First-principles data

At the PBEsol+DMFT level, A15 trimolybdenum silicide shows a largest lasting moment of a d shell in the paramagnet of 0.000 μB and a largest instantaneous moment of a d shell of 1.738 μB.

At the DFT-r2SCAN level, the (0 1 0) PdPtSi2 surface in #11 (3.6 Å thick) shows a calculated band gap of 0.00 eV.

At the DFT (LDA) level, Se substituting for N in CN in Pnnm (1 in 32) (remark: doubtful: it includes the strain energy of another functional's geometry) shows a substitution energy of 9.73 eV.

At the optB88-vdW level, the (100) surface of PdCu5 in Cmmm (5.5 Å film) shows a calculated band gap of 0.00 eV.

According to HSE12s, K2Se5 in C2/m has a calculated smallest direct gap of 1.914 eV.

At the DFT-HSE06 level, the neutral In vacancy (site 2 of 5) in As5In8N3 in #25 (32-site supercell) (remark: doubtful: the moment doesn't fit the electron count, so bands are partly filled on this k-mesh) shows a calculated gap between filled and empty levels of 0.000 eV, a net spin moment of the cell of 2 μB and a largest spin moment on one atom of 0.627 μB.

At the DFT-PBEsol level, Ba4BiSb3Zn2 in #8 shows a volume of 35.5 Å³ per atom.

According to DFT-r2SCAN, Ca substituting for La in orthorhombic LaInO3 in Pnma (1 in 8) has a lattice constant a of 5.926 Å, a lattice constant b of 8.230 Å, a lattice constant c of 5.725 Å, a mean distance from the doped site to its 8 nearest neighbours of 2.663 Å and a change in volume per atom of -0.828 %.

According to r2SCAN+rVV10, the (0 0 1) S3SnSr2 surface in #15 (11.9 Å thick) has an electron affinity of 1.50 eV.

At the DFT (LDA) level, an ultrathin sheet of SbSe2 in #164 (3-layer stack) shows a density of states within about 0.2 eV of the Fermi level of 0.572 states/eV per atom.

According to DFT-PBEsol, Zn on the Ga site in Cu2GaInTe4 in #121 (1 in every 4 substituted) has a calculated gap between filled and empty levels of 0.000 eV.

According to DFT-HSE06, the (1 1 0) LiNi2Si surface in #225 (9.7 Å thick) has a density of states within about 0.2 eV of the Fermi level of 0.413 states/eV per atom.

At the DFT-PBEsol level, Rh5Ta4 in #139 shows a lowest optical phonon at the zone centre (negative if imaginary) of 75.52 cm⁻¹.

According to DFT-HSE06, Ge3Sc5 in #193 has a density of states within about 0.4 eV of the Fermi level of 0.421 states/eV per atom.

At the r2SCAN+SOC level, the (10-10) Al3Ca3Sn2Zn surface in #189 (18.8 Å thick) shows a density of states within about 0.2 eV of the Fermi level of 0.383 states/eV per atom.

At the DFT-r2SCAN level, Sb on the Te site (site 2 of 3) in ordered ZnS0.25Te0.75 in #160 (1 in every 12 substituted) shows a lattice constant a of 4.190 Å, a lattice constant c of 41.38 Å, a mean distance from the doped site to its 4 nearest neighbours of 2.579 Å and a change in volume per atom of -0.183 %.